Q: What does RPBE give for a single Ta adatom on Mo(211) (remark: the same calculation in r2SCAN+rVV10 missed its lab check on metal adatoms)?
A: The Ead, free-atom reference (negative for exothermic adsorption) is -6.822 eV.

Task: estimate the RPBE result for an isolated Co adatom on Al(111) whose top layer contains Mn at a fraction of 1/4 (remark: the same calculation in r2SCAN+rVV10 missed its lab check on metal adatoms; a lower site may have been missed; the adatom is metastable, as it's lower once it enters or rearranges the surface; the adatom is partly embedded, or the surface buckles under it; functionals disagree on its spin; the added element's arrangement is assumed).
Answer: Ead, free-atom reference (negative for exothermic adsorption) -3.886 eV

Q: What does RPBE give for an isolated W adatom on Cu(100) whose top layer contains Ta at a fraction of 1/4 (remark: the same calculation in r2SCAN+rVV10 missed its lab check on metal adatoms; a lower site may have been missed; the adatom is metastable, as it's lower once it enters or rearranges the surface; the adatom is partly embedded, or the surface buckles under it; the added element's arrangement is assumed)?
A: The Ead, free-atom reference (negative for exothermic adsorption) is -5.751 eV.

Task: estimate the RPBE result for one adsorbed Cr atom on an W(110) substrate (remark: the same calculation in r2SCAN+rVV10 missed its lab check on metal adatoms; functionals disagree on its spin).
Answer: Ead, free-atom reference (negative for exothermic adsorption) -2.990 eV